DFT results

PBEsol gives the (112̄0) face of 3R-AlCuO₂ (film thickness 7.1 Å) an ionisation energy of 4.62 eV.
r2SCAN gives a (010)-oriented slab of Ba₃Bi₄In₂ (about 7 Å thick, orientation given in the ordered crystal's axes, with aluminum in place of the outermost indium) an ionisation energy of 3.16 eV.